Zn2AlO2(BO3) [#55] / TASK / calculated bandgap 4.92 eV
Zn6Ti13O32 [R3] / HSE06 / calculated bandgap 4.84 eV
GaAl5O9 [#9] / HSE06 / calculated bandgap 7.16 eV
B11C3N10 [P-6m2] / HSE06 / calculated bandgap 1.62 eV